Computed values

r²SCAN+SOC run on GaPdSc [Pnma], (001) surface plane, 7.5 Å film finished: workfunction = 4.37 eV
GGA-PBEsol run on ScNi3Ga2 [P63/mmc], (10-10) surface, 7.0 Å film finished: workfunction = 4.60 eV
r²SCAN run on Ga4Ru5Mn [P4/mmm], (101) surface plane, 11.7 Å film (remark: doubtful) finished: workfunction = 4.06 eV
vdW-DF3-opt1 run on Zn5Sc4Sr, (110) film, about 7 Å thick (on the ordered crystal's own axes) finished: workfunction = 3.71 eV
OFR2 run on Mg4Ca3 [I4/mmm], (101) surface plane, 11.1 Å film finished: workfunction = 3.26 eV
HSE run on Ni9Ti2Zr [R-3m], (0001) surface plane, 12.5 Å film finished: workfunction = 4.85 eV
GGA-PBEsol run on CmAs [Fm-3m], (001) surface plane, 11.6 Å film finished: workfunction = 3.84 eV
HSE run on Ni7Co4Fe [P-1], (001) surface plane, 18.0 Å film finished: workfunction = 4.33 eV
GGA-PBEsol run on NiCo3 [Pm-3m], (111) surface plane, 6.0 Å film finished: workfunction = 5.25 eV
r²SCAN+rVV10 run on Zn5Mn2 [C2/c], (110) surface plane, 8.6 Å film (remark: not the ground state) finished: workfunction = 4.39 eV
GGA-PBEsol run on ScTe [P4/nmm], (110) surface plane, 5.6 Å film finished: workfunction = 3.70 eV
HSE run on IrV2Ti [Ama2], (110) surface plane, 5.9 Å film finished: workfunction = 4.00 eV
r²SCAN run on TaNbSi [Fmmm], (110) surface, 6.6 Å film finished: workfunction = 4.03 eV
r²SCAN+SOC run on Bi2Zr6Mg [P-62m], (10-10) surface plane, 20.2 Å film finished: workfunction = 3.46 eV
HSE run on Pt6Cu5Al [Cmmm], (010) surface, 11.7 Å film finished: workfunction = 5.02 eV
HISS run on CrTi4N5 [I4/mmm], (001) surface plane, 10.4 Å film (remark: not the ground state) finished: workfunction = 2.41 eV
r²SCAN+D3(BJ) run on Au2Sc2Mg [P4/mbm], (100) surface plane, 11.5 Å film finished: workfunction = 3.50 eV
HSE run on Ti4CoBi2 [I4/mcm], (101) surface, 6.5 Å film finished: workfunction = 3.65 eV
r²SCAN run on Al3PtY3Ge2 [P-62m], (10-10) surface plane, 18.0 Å film finished: workfunction = 2.91 eV
rMS-RPBEl run on In2Te, (110) film, about 12 Å thick finished: workfunction = 4.03 eV
r²SCAN run on LuNiAl2 [Cmcm], (001) surface, 10.2 Å film finished: workfunction = 4.07 eV
r²SCAN run on IrMo, (110) film, about 10 Å thick ({100} on the underlying cubic axes) finished: workfunction = 4.65 eV
r²SCAN run on IrLi2Cl6 [R-3], sheet, 1 layer finished: workfunction = 7.15 eV
optB88-vdW run on IrCr5 [P4/mmm], (110) surface plane, 8.0 Å film (remark: doubtful) finished: workfunction = 4.90 eV
r²SCAN run on Sn2AlTi5 [I4/mcm], (100) surface plane, 10.5 Å film finished: workfunction = 4.33 eV
BEEF-vdW run on Co3Fe2, (0001) film, about 10 Å thick ({111} on the underlying cubic axes), with Ru for the outermost Fe finished: workfunction = 5.43 eV
HISS+SOC run on Cu2RhSc3, (10-10) film, about 8 Å thick ({211} on the underlying cubic axes) finished: workfunction = 3.42 eV
DFT-LDA run on TlCdLi2 [F-43m], (110) surface plane, 4.8 Å film finished: workfunction = 3.84 eV
GGA-PBEsol run on CoRuY2, (110) film, about 7 Å thick finished: workfunction = 3.76 eV
GGA-PBEsol run on TiCuB [Cmcm], (001) surface, 6.0 Å film finished: workfunction = 4.18 eV
MGGAC run on TaSn2 [Fddd], (010) surface, 9.8 Å film finished: workfunction = 4.17 eV
r²SCAN run on Mo2Si3C5 [Imm2], (010) surface plane, 15.3 Å film finished: workfunction = 5.11 eV